Computed values

## RbIO2F2 (space group Pca21)
r²SCAN shifted to the HSE06 gap results
energy at which direct absorption first reaches 1 per micrometre: 5.70 eV
calculated offset of the absorption onset above the band gap: 0.00 eV
energy at which direct absorption first reaches 10 per micrometre: 5.79 eV
direct optical absorption coefficient α at λ = 589 nm: 0.00 per μm
theoretical maximum power conversion efficiency of a 0.5 μm thick solar cell from direct absorption: 0.0 %

## BaSr2TeO6 (space group R-3)
r²SCAN shifted to the HSE06 gap results
energy at which direct absorption first reaches 1 per micrometre: 5.68 eV
calculated offset of the absorption onset above the band gap: 0.70 eV
energy at which direct absorption first reaches 10 per micrometre: 6.17 eV
direct optical absorption coefficient α at λ = 589 nm: 0.00 per μm
theoretical maximum power conversion efficiency of a 0.5 μm thick solar cell from direct absorption: 0.0 %

## manganese chromium titanium oxide (MnCr2TiO6) (space group R3)
r²SCAN+U shifted to the HSE06 gap results
energy at which direct absorption first reaches 1 per micrometre: 3.31 eV
calculated offset of the absorption onset above the band gap: 0.20 eV
energy at which direct absorption first reaches 10 per micrometre: 3.41 eV
direct optical absorption coefficient α at λ = 589 nm: 0.00 per μm
theoretical maximum power conversion efficiency of a 0.5 μm thick solar cell from direct absorption: 2.1 %

## TlRbB2Br8 (space group R-3)
r²SCAN+rVV10 shifted to the HSE06 gap results
energy at which direct absorption first reaches 1 per micrometre: 5.66 eV
calculated offset of the absorption onset above the band gap: 0.12 eV
energy at which direct absorption first reaches 10 per micrometre: 5.76 eV
direct optical absorption coefficient α at λ = 589 nm: 0.00 per μm
theoretical maximum power conversion efficiency of a 0.5 μm thick solar cell from direct absorption: 0.0 %

## strontium manganese titanium oxide (Sr4MnTiO8) (space group Cmmm)
r²SCAN+U shifted to the HSE06 gap results
energy at which direct absorption first reaches 1 per micrometre: 3.51 eV
calculated offset of the absorption onset above the band gap: 0.24 eV
energy at which direct absorption first reaches 10 per micrometre: 4.05 eV
direct optical absorption coefficient α at λ = 589 nm: 0.00 per μm
theoretical maximum power conversion efficiency of a 0.5 μm thick solar cell from direct absorption: 1.2 %

## RbTbSe2 (space group R-3m)
r²SCAN+rVV10 shifted to the HSE06 gap results
remark: 4f levels left out
energy at which direct absorption first reaches 1 per micrometre: 3.50 eV
calculated offset of the absorption onset above the band gap: 0.81 eV
energy at which direct absorption first reaches 10 per micrometre: 3.57 eV
direct optical absorption coefficient α at λ = 589 nm: 0.00 per μm
theoretical maximum power conversion efficiency of a 0.5 μm thick solar cell from direct absorption: 0.9 %

## Rb3ScB2O6 (space group P-3m1)
r²SCAN shifted to the HSE06 gap results
energy at which direct absorption first reaches 1 per micrometre: 5.37 eV
calculated offset of the absorption onset above the band gap: 1.10 eV
energy at which direct absorption first reaches 10 per micrometre: 6.13 eV
direct optical absorption coefficient α at λ = 589 nm: 0.00 per μm
theoretical maximum power conversion efficiency of a 0.5 μm thick solar cell from direct absorption: 0.0 %

## rubidium tin molybdenum fluoride (RbSnMoF6) (space group Imma)
r²SCAN+U shifted to the HSE06 gap results
energy at which direct absorption first reaches 1 per micrometre: 3.83 eV
calculated offset of the absorption onset above the band gap: 0.69 eV
energy at which direct absorption first reaches 10 per micrometre: 4.42 eV
direct optical absorption coefficient α at λ = 589 nm: 0.00 per μm
theoretical maximum power conversion efficiency of a 0.5 μm thick solar cell from direct absorption: 0.7 %